Computed values

When TbDyCu2O2Se2 (P4mm) is calculated with DFT-r2SCAN, the average Bader volume of Tb is 14.8 Å^3, the average Bader volume of Dy is 14.4 Å^3, the average Bader volume of Cu is 13.1 Å^3, the average Bader volume of O is 12.1 Å^3 and the average Bader volume of Se is 25.5 Å^3.
We ran DFT-r2SCAN on Zr2MnNi2 (#71) and found that its average Bader volume of Zr is 15.3 Å^3, its average Bader volume of Mn is 15.2 Å^3 and its average Bader volume of Ni is 17.5 Å^3.
We ran r2SCAN+rVV10 on AgBi2Se4 (#12) and found that its average Bader volume of Ag is 18.8 Å^3, its average Bader volume of Bi is 23.7 Å^3 and its average Bader volume of Se is 31.1 Å^3.
We ran r2SCAN+rVV10 on RbZnPuTe3 (#63) and found that its average Bader volume of Rb is 29.3 Å^3, its average Bader volume of Zn is 16.7 Å^3, its average Bader volume of Pu is 22.8 Å^3 and its average Bader volume of Te is 46.7 Å^3.
We ran DFT-r2SCAN on HfZrFe4 (#216) and found that its average Bader volume of Hf is 14.8 Å^3, its average Bader volume of Zr is 14.2 Å^3 and its average Bader volume of Fe is 14.8 Å^3.
We ran DFT-r2SCAN on Y5CuS4 (#12) and found that its average Bader volume of Y is 15.6 Å^3, its average Bader volume of Cu is 29.4 Å^3 and its average Bader volume of S is 27.2 Å^3.
We ran DFT-r2SCAN on ZrRh4Zn2In (#123) and found that its average Bader volume of Zr is 12.0 Å^3, its average Bader volume of Rh is 17.8 Å^3, its average Bader volume of Zn is 11.7 Å^3 and its average Bader volume of In is 14.2 Å^3.
We ran r2SCAN+U+rVV10 on TlNiRhCl6 (#149) and found that its average Bader volume of Tl is 33.0 Å^3, its average Bader volume of Ni is 10.1 Å^3, its average Bader volume of Rh is 13.2 Å^3 and its average Bader volume of Cl is 27.3 Å^3.
When CaAl2I8 (#12) is calculated with r2SCAN+rVV10, the average Bader volume of Ca is 14.6 Å^3, the average Bader volume of Al is 6.8 Å^3 and the average Bader volume of I is 53.2 Å^3.
When CaScTiPt2 (#119) is calculated with DFT-r2SCAN, the average Bader volume of Ca is 14.7 Å^3, the average Bader volume of Sc is 11.3 Å^3, the average Bader volume of Ti is 12.4 Å^3 and the average Bader volume of Pt is 33.9 Å^3.
We ran DFT-r2SCAN on LaGaF6 (#166) and found that its average Bader volume of La is 17.4 Å^3, its average Bader volume of Ga is 6.3 Å^3 and its average Bader volume of F is 12.1 Å^3.
When TlGd(SeO4)2 (#164) is calculated with DFT-r2SCAN, the average Bader volume of Tl is 30.4 Å^3, the average Bader volume of Gd is 14.9 Å^3, the average Bader volume of Se is 8.5 Å^3 and the average Bader volume of O is 18.3 Å^3.
We ran DFT-r2SCAN on Fe2Rh6B (Fm-3m) and found that its average Bader volume of Fe is 10.7 Å^3, its average Bader volume of Rh is 15.2 Å^3 and its average Bader volume of B is 5.1 Å^3.
We ran DFT-r2SCAN on Hf2ZrNi2Pd2As4 (Pm) and found that its average Bader volume of Hf is 13.5 Å^3, its average Bader volume of Zr is 14.1 Å^3, its average Bader volume of Ni is 12.7 Å^3, its average Bader volume of Pd is 18.5 Å^3 and its average Bader volume of As is 20.9 Å^3.
We ran DFT-r2SCAN on Y4Ag3 (#139) and found that its average Bader volume of Y is 22.1 Å^3 and its average Bader volume of Ag is 28.8 Å^3.
We ran DFT-r2SCAN on Ca3HfZr2N6 (#12) and found that its average Bader volume of Ca is 11.6 Å^3, its average Bader volume of Hf is 10.8 Å^3, its average Bader volume of Zr is 10.9 Å^3 and its average Bader volume of N is 15.1 Å^3.
When La2Cu4AlSi3 (#115) is calculated with DFT-r2SCAN, the average Bader volume of La is 20.8 Å^3, the average Bader volume of Cu is 16.3 Å^3, the average Bader volume of Al is 10.4 Å^3 and the average Bader volume of Si is 18.7 Å^3.
When UH4I5 (#79) is calculated with r2SCAN+rVV10, the average Bader volume of U is 20.7 Å^3, the average Bader volume of H is 9.8 Å^3 and the average Bader volume of I is 51.9 Å^3.
We ran DFT-r2SCAN on YMg3Zn4 (#123) and found that its average Bader volume of Y is 16.6 Å^3, its average Bader volume of Mg is 6.8 Å^3 and its average Bader volume of Zn is 28.1 Å^3.
When C8H30N4O24Sc2 (P-1) is calculated with r2SCAN+rVV10, the average Bader volume of N is 5.7 Å^3, the average Bader volume of H is 4.2 Å^3, the average Bader volume of Sc is 8.3 Å^3, the average Bader volume of C is 7.5 Å^3 and the average Bader volume of O is 15.7 Å^3.
When Ca5Ge2P (#55) is calculated with DFT-r2SCAN, the average Bader volume of Ca is 16.2 Å^3, the average Bader volume of Ge is 49.6 Å^3 and the average Bader volume of P is 42.9 Å^3.
When AcMnGeO5 (#15) is calculated with r2SCAN+U, the average Bader volume of Mn is 8.4 Å^3, the average Bader volume of Ac is 20.7 Å^3, the average Bader volume of Ge is 7.9 Å^3 and the average Bader volume of O is 13.9 Å^3.
When PdAuZn2 (#123) is calculated with DFT-r2SCAN, the average Bader volume of Pd is 16.9 Å^3, the average Bader volume of Au is 19.7 Å^3 and the average Bader volume of Zn is 11.2 Å^3.
We ran r2SCAN+rVV10 on C6H11AlCl2O (#2) and found that its average Bader volume of Al is 4.2 Å^3, its average Bader volume of H is 6.8 Å^3, its average Bader volume of C is 8.0 Å^3, its average Bader volume of O is 14.6 Å^3 and its average Bader volume of Cl is 35.0 Å^3.
When Mg3HfPd4 (#139) is calculated with DFT-r2SCAN, the average Bader volume of Mg is 5.6 Å^3, the average Bader volume of Hf is 13.6 Å^3 and the average Bader volume of Pd is 25.3 Å^3.
We ran DFT-r2SCAN on Rh5Sn2Ge (#55) and found that its average Bader volume of Rh is 16.2 Å^3, its average Bader volume of Sn is 14.5 Å^3 and its average Bader volume of Ge is 12.4 Å^3.
We ran DFT-r2SCAN on CrMn2Rh9 (#123) and found that its average Bader volume of Cr is 9.4 Å^3, its average Bader volume of Mn is 9.9 Å^3 and its average Bader volume of Rh is 15.0 Å^3.
We ran DFT-r2SCAN on HfPd3 (#221) and found that its average Bader volume of Hf is 12.4 Å^3 and its average Bader volume of Pd is 16.9 Å^3.
We ran DFT-r2SCAN on Ti5Mo (#2) and found that its average Bader volume of Ti is 15.4 Å^3 and its average Bader volume of Mo is 24.0 Å^3.
When Sc8CP3Te4 (#166) is calculated with DFT-r2SCAN, the average Bader volume of Sc is 11.2 Å^3, the average Bader volume of C is 21.4 Å^3, the average Bader volume of P is 28.3 Å^3 and the average Bader volume of Te is 35.2 Å^3.
We ran DFT-r2SCAN on La3NiZn3 (#44) and found that its average Bader volume of La is 26.2 Å^3, its average Bader volume of Ni is 19.9 Å^3 and its average Bader volume of Zn is 24.2 Å^3.
We ran DFT-r2SCAN on LaAgInGa2 (#119) and found that its average Bader volume of La is 23.9 Å^3, its average Bader volume of Ag is 22.2 Å^3, its average Bader volume of In is 22.5 Å^3 and its average Bader volume of Ga is 20.4 Å^3.